Simulation summary

| Compound | Case | Functional | Remark | Quadrupole coupling C_Q of ¹⁷O [MHz] | Field-gradient asymmetry η |
|---|---|---|---|---|---|
| amorphous InZnO_x (In/Zn = 1/1) | O atom (of a hydroxyl; neighbours Zn at 2.13 Å (which has 4 O), In at 2.24 Å (6 O), In at 2.40 Å (5 O); H at 0.990 Å; 0.99 Å from the defect) at interstitial H (charge +1; as a hydroxyl; nearest metals Zn at 2.2 Å, In at 2.6 Å, In at 2.7 Å, In at 2.7 Å and In at 2.9 Å) | HSE06 on r2SCAN geometries | such values missed their lab check; a learned potential made the glass | -4.31 | 0.83 |